Simulation summary

compound & space group & method & result & measured \\
\hline
Cl₆NiNp & P3̄1m & r²SCAN+U+rVV10 shifted to the HSE06 gap & refractive index in the long-wavelength limit 1.84; high-frequency relative permittivity 3.37; refractive index at 589 nm 1.88; long-wavelength Δn 0.137; Δn at 589 nm 0.154; reciprocal dispersive power 29 & - \\
AlCsGeSe₃ & Cmcm & r²SCAN+rVV10 shifted to the HSE06 gap & refractive index in the long-wavelength limit 2.78; high-frequency relative permittivity 7.76; refractive index at 589 nm 2.87; long-wavelength Δn 0.687; Δn at 589 nm 0.652; direct absorption edge (α = 1 μm⁻¹) 1.48 eV & - \\
Cs₂F₆Th & Immm & r²SCAN shifted to the HSE06 gap & refractive index in the long-wavelength limit 1.50; high-frequency relative permittivity 2.25; refractive index at 589 nm 1.51; long-wavelength Δn 0.011; Δn at 589 nm 0.012; reciprocal dispersive power 85 & Cs2F6Th (phase not stated): refractive index 1.506 (at 589 nm, greatest principal value) \\
K3Na3HgF8 & R-3m & r²SCAN shifted to the HSE06 gap & refractive index in the long-wavelength limit 1.43; high-frequency relative permittivity 2.03; refractive index at 589 nm 1.44; long-wavelength Δn 0.004; Δn at 589 nm 0.005; reciprocal dispersive power 62 & - \\